[HSE06 ΔSCF] monoclinic HfO2(001)/amorphous SiO2 stack, added Y atom (bonded to 6 O at 2.06 to 2.87 Å; 0.9 Å into the monoclinic HfO2 from the interface) at Y on Hf's site (charge -1; 0.9 Å into the monoclinic HfO2 from the interface) in a stack (remark: atoms' shifts narrowly missed their lab check; one small model of the interface): difference of the Y 3d binding energy from that of gaseous YF3 (the solid's counted from the valence band maximum of monoclinic HfO2, and the gas's from the vacuum level) = -11.93 eV